Computed values

## bare Ru(0001) slab, reaction HfCp(NMe2)3 → C11H22HfN3* + H* (by C-H scission; HfCp(NMe2)3 = (cyclopentadienyl)tris(dimethylamido)hafnium) at a full inhibitor layer of butylphosphonic acid (bound by BuPO3H2 → PC4H10O3* + ½ H2; 5.7 per nm²), 1.57 nm² cell
r²SCAN+rVV10 results
remark: not checked against measurements; a surface atom is drawn up, over an unknown barrier; from a constrained structure, not a true saddle; the reference layer relaxed to a lower form
saddle-point energy relative to the isolated reactants: 7.97 eV
activation energy from the adsorbed state: 8.61 eV
shift of the transition-state energy by the inhibitor, inhibited less uninhibited surface, each at its best site: 11.02 eV